## Cu in Fm-3m, cubic, {100}-microfaceted close-packed step (A step) on the (111) surface, unreconstructed, one layer high, from the vicinal (112) surface with terraces 5.8 Å wide
RPBE on rescaled PBEsol geometries results
remark: such dipoles came out smaller than the few measured ones
step dipole moment per period (positive if it lowers the work function): 0.105 D

## CoSi2, {100}-microfaceted close-packed step (A step) on the (111) surface, fluorite structure, unreconstructed, terrace ending in a whole Si-Co-Si layer, one layer high, from the vicinal (335) surface with terraces 11.9 Å wide, second lowest-energy edge termination in PBEsol at midway chemical potentials, whose least coordinated atom is Si with 5 neighbours, stoichiometric
LDA on rescaled PBEsol geometries results
remark: such dipoles came out smaller than the few measured ones
step dipole moment per period (positive if it lowers the work function): 0.224 D